Calculated properties

According to r2SCAN+rVV10, NiCuCd2Zn2 (P4mm) has a formation energy per atom of -0.1 eV atom⁻¹.